Computed values

| formula | case | theory | remark | result |
|---|---|---|---|---|
| gaseous HfF(NMe2)2 | name: bis(dimethylamido)fluorohafnium | r2SCAN-D4//ωB97X-D3(BJ) | not checked against measurements | vertical ionisation energy (VIE) 6.24 eV; IE_ad 6.02 eV; electron affinity (vertical) 0.23 eV; AEA 0.24 eV; vertical photodetachment energy of the anion 0.37 eV |
| gaseous P(NCO)3 | name: tris(isocyanato)phosphine | B2GP-PLYP-D3(BJ)//ωB97X-D3(BJ) | not checked against measurements | vertical ionisation energy (VIE) 9.72 eV; IE_ad 9.01 eV; AEA 0.69 eV; vertical photodetachment energy of the anion 3.12 eV |
| gaseous MePO3H2 | name: methylphosphonic acid | ωB97M-V//ωB97X-D3(BJ) | - | vertical ionisation energy (VIE) 10.99 eV |
| gaseous GaH2(SiMe3) | name: dihydrido(trimethylsilyl)gallium | r2SCAN-D4//ωB97X-D3(BJ) | not checked against measurements | vertical ionisation energy (VIE) 8.59 eV; IE_ad 7.75 eV; electron affinity (vertical) 0.53 eV; AEA 0.71 eV; vertical photodetachment energy of the anion 1.18 eV |
| gaseous SnH2Me | name: dihydrido(methyl)tin | B2GP-PLYP-D3(BJ)//ωB97X-D3(BJ) | not checked against measurements | vertical ionisation energy (VIE) 7.89 eV; IE_ad 7.06 eV; electron affinity (vertical) 1.07 eV; AEA 1.68 eV; vertical photodetachment energy of the anion 2.12 eV |
| gaseous Zr(MeCp)2 | name: bis(methylcyclopentadienyl)zirconium | B2GP-PLYP-D3(BJ)//ωB97X-D3(BJ) | not checked against measurements | vertical ionisation energy (VIE) 5.10 eV; IE_ad 4.99 eV; electron affinity (vertical) 0.26 eV; AEA 0.36 eV; vertical photodetachment energy of the anion 0.31 eV |
| gaseous SiN | name: silicon mononitride | CCSD(T)//ωB97X-D3(BJ) | not checked against measurements | vertical ionisation energy (VIE) 10.19 eV; electron affinity (vertical) 3.17 eV; vertical photodetachment energy of the anion 3.07 eV |
| gaseous Zn(allyl)Me | name: (allyl)(methyl)zinc | ωB97M-V//ωB97X-D3(BJ) | not checked against measurements | vertical ionisation energy (VIE) 8.34 eV; IE_ad 7.83 eV |
| gaseous Mo(OH)3 | name: trihydroxomolybdenum | PBE0-D3(BJ)//ωB97X-D3(BJ) | not checked against measurements | vertical ionisation energy (VIE) 8.37 eV; electron affinity (vertical) 0.43 eV; AEA 0.65 eV; vertical photodetachment energy of the anion 0.79 eV |
| gaseous CHF2CHF | name: 1,2,2-trifluoroethyl radical | r2SCAN-D4//ωB97X-D3(BJ) | not checked against measurements | vertical ionisation energy (VIE) 9.98 eV; electron affinity (vertical) 0.18 eV; EA (adiabatic, anion made up of loosely associated fragments) 1.65 eV; vertical detachment energy of the anion (weakly bound fragments) 4.07 eV |
| gaseous SnF4(PMe3) | name: tetrafluoro(trimethylphosphine)tin | B2GP-PLYP-D3(BJ)//ωB97X-D3(BJ) | not checked against measurements | vertical ionisation energy (VIE) 10.53 eV; IE_ad 8.97 eV; AEA 1.23 eV; vertical photodetachment energy of the anion 2.69 eV |
| gaseous SiBr2I2 | name: dibromodiiodosilane | B2GP-PLYP-D3(BJ)//ωB97X-D3(BJ) | - | vertical ionisation energy (VIE) 9.49 eV |
| gaseous SbOF | name: fluorooxoantimony | r2SCAN-D4//ωB97X-D3(BJ) | not checked against measurements | vertical ionisation energy (VIE) 10.65 eV; IE_ad 10.27 eV; electron affinity (vertical) 1.50 eV; AEA 1.71 eV; vertical photodetachment energy of the anion 1.77 eV |
| gaseous Mo(CO)(NO) | name: carbonyl(nitrosyl)molybdenum | CCSD(T)//ωB97X-D3(BJ) | not checked against measurements; a ground state's spin is unsure; spin-contaminated | vertical ionisation energy (VIE) 7.47 eV; IE_ad 7.23 eV; electron affinity (vertical) 1.39 eV; AEA 1.47 eV |
| gaseous AlH(NH2)2 | name: diamidohydridoaluminium | PBE0-D3(BJ)//ωB97X-D3(BJ) | - | vertical ionisation energy (VIE) 9.09 eV |
| gaseous W(CO)4(OH2) | name: aquatetracarbonyltungsten | r2SCAN-D4//ωB97X-D3(BJ) | not checked against measurements | vertical ionisation energy (VIE) 7.68 eV; IE_ad 7.61 eV; electron affinity (vertical) 1.06 eV; AEA 1.51 eV; vertical photodetachment energy of the anion 1.81 eV |
| gaseous Nb(vinyl)F4 | name: tetrafluoro(vinyl)niobium | B2GP-PLYP-D3(BJ)//ωB97X-D3(BJ) | not checked against measurements | vertical ionisation energy (VIE) 11.10 eV; IE_ad 9.78 eV; electron affinity (vertical) 1.05 eV; AEA 1.72 eV; vertical photodetachment energy of the anion 2.20 eV |
| gaseous MgI(OH) | name: hydroxoiodomagnesium | B2GP-PLYP-D3(BJ)//ωB97X-D3(BJ) | not checked against measurements | vertical ionisation energy (VIE) 9.71 eV; IE_ad 9.44 eV; electron affinity (vertical) 0.22 eV; AEA 0.80 eV; vertical photodetachment energy of the anion 1.65 eV |
| gaseous RuCl4 | name: ruthenium tetrachloride | PBE0-D3(BJ)//ωB97X-D3(BJ) | not checked against measurements; a ground state's spin is unsure | vertical ionisation energy (VIE) 9.56 eV; IE_ad 9.50 eV; electron affinity (vertical) 2.93 eV; AEA 4.12 eV |
| gaseous c-C5F8 | name: octafluorocyclopentene | ωB97M-V//ωB97X-D3(BJ) | - | vertical ionisation energy (VIE) 11.45 eV; IE_ad 10.94 eV; AEA 0.85 eV |
| gaseous InMe(OH)2 | name: dihydroxo(methyl)indium | ωB97M-V//ωB97X-D3(BJ) | not checked against measurements | vertical ionisation energy (VIE) 10.64 eV; IE_ad 9.54 eV; AEA 0.76 eV; vertical photodetachment energy of the anion 1.72 eV |
| gaseous CoCl3 | name: cobalt trichloride | B2GP-PLYP-D3(BJ)//ωB97X-D3(BJ) | not checked against measurements | vertical ionisation energy (VIE) 11.50 eV; adiabatic IE with rearrangement upon ionization 10.74 eV; electron affinity (vertical) 4.14 eV; AEA 4.54 eV |
| gaseous Ru(cod)(CO) | name: carbonyl(1,5-cyclooctadiene)ruthenium | ωB97M-V//ωB97X-D3(BJ) | not checked against measurements | vertical ionisation energy (VIE) 6.68 eV; IE_ad 6.09 eV; electron affinity (vertical) 0.47 eV; AEA 0.82 eV; vertical photodetachment energy of the anion 1.16 eV |
| gaseous TaCl3(NH2) | name: amidotrichlorotantalum | ωB97M-V//ωB97X-D3(BJ) | not checked against measurements | vertical ionisation energy (VIE) 7.23 eV; IE_ad 6.80 eV; electron affinity (vertical) 0.75 eV |
| gaseous SiCl2(NMe2)2 | name: dichlorobis(dimethylamino)silane | B2GP-PLYP-D3(BJ)//ωB97X-D3(BJ) | not checked against measurements | vertical ionisation energy (VIE) 8.79 eV; IE_ad 7.94 eV |
| gaseous Zn(dmae)2 | name: bis(2-dimethylaminoethoxo)zinc | B2GP-PLYP-D3(BJ)//ωB97X-D3(BJ) | not checked against measurements | vertical ionisation energy (VIE) 8.28 eV; adiabatic IE with rearrangement upon ionization 7.38 eV |
| gaseous GaBr2I | name: dibromoiodogallium | ωB97M-V//ωB97X-D3(BJ) | - | vertical ionisation energy (VIE) 10.05 eV |
| gaseous SiH3(NHMe) | name: (methylamino)silane | CCSD(T)//ωB97X-D3(BJ) | not checked against measurements | vertical ionisation energy (VIE) 9.22 eV; IE_ad 8.71 eV |
| gaseous TaEtCl2 | name: dichloro(ethyl)tantalum | r2SCAN-D4//ωB97X-D3(BJ) | not checked against measurements; a ground state's spin is unsure | vertical ionisation energy (VIE) 7.27 eV; adiabatic IE with rearrangement upon ionization 6.54 eV; electron affinity (vertical) 0.86 eV; AEA 0.97 eV; vertical photodetachment energy of the anion 1.14 eV |
| gaseous GeHI | name: iodogermylene | r2SCAN-D4//ωB97X-D3(BJ) | this method's mean absolute error is over its lab check's limit | vertical ionisation energy (VIE) 8.86 eV |
| gaseous AlH3(py) | name: trihydrido(pyridine)aluminium | PBE0-D3(BJ)//ωB97X-D3(BJ) | not checked against measurements | vertical ionisation energy (VIE) 9.20 eV; IE_ad 8.15 eV; electron affinity (vertical) 0.46 eV; AEA 0.89 eV; vertical photodetachment energy of the anion 1.13 eV |
| gaseous InCl(NH2)2 | name: diamidochloroindium | B2GP-PLYP-D3(BJ)//ωB97X-D3(BJ) | not checked against measurements | vertical ionisation energy (VIE) 9.53 eV; IE_ad 8.88 eV; electron affinity (vertical) 0.15 eV; AEA 1.09 eV; vertical photodetachment energy of the anion 2.18 eV |